Computed values

## (101)-oriented SiO2 in the alpha-cristobalite phase with 4.9 surface F atoms per nm², etch step (*O)3SiF + H(g) → (*O)2SiHF + *O• (H• breaking the Si-O back bond, from the Si side), cell area 1.63 nm²
RPBE//r2SCAN+rVV10 results
remark: r2SCAN+rVV10 missed its lab check on barriers; a lower path may exist; semilocal DFT tends to lower or remove radicals' barriers; the saddle may be that of another motion
intrinsic activation barrier (referenced to the adsorbed reactants): 1.57 eV
TS energy relative to isolated reactants: 1.64 eV
reverse activation energy: 0.03 eV
overall reaction barrier, taken as the greatest climb from any state to one after it: 1.64 eV